With r2SCAN meta-GGA, we obtain for an O atom (bonded to 1 Ga and 3 Zn; 3.04 Å from the defect) at interstitial H (charge +1; as a hydroxyl; nearest metals Zn at 2.4 Å, Zn at 2.5 Å, Zn at 2.7 Å, In at 3.1 Å and Ga at 3.4 Å) in low-density amorphous structure of InGaZnO4 at 5.53 grams per cubic centimetre (remark: not checked against measurements; a learned potential made the glass; includes a lasting rearrangement of the glass; without the cell's charged background, about 0.2 eV higher per unit of positive charge; with the core hole its sign may differ) an O 1s BE shift (initial state only) vs. mean O BE of the defect-free film of 0.21 eV and an O 1s binding energy shift without final-state effects, relative to the same atom in the absence of the defect of -0.28 eV.